First-principles data

## Ni$_{7}$PtSi$_{8}$ (space group P$\bar{1}$), neutral silicon vacancy, under Si-rich conditions, 2i site with fractional coordinates 0.21, 0.62, 0.14
r²SCAN results
ΔE$_{f}$: 1.34 eV

## Nb$_{2}$AlC MAX phase, neutral aluminum vacancy, under aluminum-rich conditions
r²SCAN results
ΔE$_{f}$: 3.25 eV

## SrCaSi (space group Pnma), neutral silicon vacancy, under silicon-rich conditions
r²SCAN results
ΔE$_{f}$: 2.64 eV

## CrB-type calcium monosilicide, neutral calcium vacancy, under calcium-rich conditions
r²SCAN results
ΔE$_{f}$: 2.16 eV

## SrNi$_{4}$O$_{8}$ (space group R$\bar{3}$m), neutral strontium vacancy, under strontium-rich conditions
r²SCAN+U results
ΔE$_{f}$: 8.73 eV

## MoAlB MAB phase, neutral molybdenum vacancy, under molybdenum-rich conditions
r²SCAN results
ΔE$_{f}$: 2.52 eV

## α-Zr$_{2}$N$_{2}$S, neutral sulfur vacancy, under sulfur-rich conditions
r²SCAN results
ΔE$_{f}$: 3.91 eV

## FeMo$_{3}$S$_{4}$ (space group P$\bar{1}$), neutral iron vacancy, under iron-rich conditions
r²SCAN results
ΔE$_{f}$: 0.17 eV

## ErSF (space group P4/nmm), neutral fluorine vacancy, under fluorine-rich conditions
r²SCAN results
ΔE$_{f}$: 6.27 eV

## MgCu2-type ScNi$_{2}$, neutral nickel vacancy, under nickel-rich conditions
r²SCAN results
ΔE$_{f}$: 2.28 eV

## Nb$_{2}$Se$_{3}$ (space group P2$_{1}$/m), neutral niobium vacancy, 2e site (0.32, 0.25, 0.5), under Nb-rich conditions
r²SCAN results
ΔE$_{f}$: 1.86 eV

## GeSb2Te4 (space group R3m), neutral Te vacancy, site 3a at 0 0 0.11, Te-rich
r²SCAN+rVV10 results
ΔE$_{f}$: 1.52 eV

## C$_{6}$O$_{10}$N$_{10}$F$_{2}$ (space group P2$_{1}$/c), neutral fluorine vacancy, under fluorine-rich conditions
r²SCAN+rVV10 results
ΔE$_{f}$: 3.75 eV

## Hf$_{5}$Te$_{4}$ (space group I4/m), neutral hafnium vacancy, Wyck. 8h, x/a = 0.31, y/b = 0.37, z/c = 0, Hf-rich chemical potentials
r²SCAN results
ΔE$_{f}$: 0.96 eV

## tetragonal C8N8Ni2W (space group #140), neutral vacant W site (VW), W-rich
r²SCAN results
ΔE$_{f}$: 6.32 eV

## ordered Sc$_{0.25}$Ga$_{0.75}$N (space group Cm), neutral scandium vacancy, under scandium-rich conditions
r²SCAN results
ΔE$_{f}$: 9.43 eV